Calculated properties

| formula | space group | theory | result |
|---|---|---|---|
| Cr$_4$Ir$_4$Rh$_5$ | I4/m | DFT (r2SCAN) | EFG V$_{zz}$ (Ir) 1.76 ×10²¹ V/m²; Ir quadrupolar asymmetry parameter η$_Q$ 0.48 |
| AuHo$_2$ | Pnma | DFT (r2SCAN) | EFG V$_{zz}$ (Au) -17.3 ×10²¹ V/m²; Au quadrupolar asymmetry parameter η$_Q$ 0.82; size of the Au NMR quadrupolar coupling C$_Q$ 229 MHz; frequency of the uppermost Au NQR line 127 MHz |
| CoRh2Pt | P4/mmm | DFT (r2SCAN) | EFG V$_{zz}$ (Pt) -2.25 ×10²¹ V/m²; Pt quadrupolar asymmetry parameter η$_Q$ 0.00 |
| Mg5Au3Sn | P63/mcm | DFT (r2SCAN) | EFG V$_{zz}$ (Au) -11.5 ×10²¹ V/m²; Au quadrupolar asymmetry parameter η$_Q$ 0.33; size of the Au NMR quadrupolar coupling C$_Q$ 152 MHz; frequency of the uppermost Au NQR line 77.3 MHz |